Calculated properties

Q: What does DFT-r2SCAN give for the Al interstitial in sinoite (Si<sub>2</sub>ON<sub>2</sub>) (remark: the spin is unsure; a lower state may be missing)?
A: The local moment on the Al atom (charge -2, in its PAW sphere) is 0.00 μB.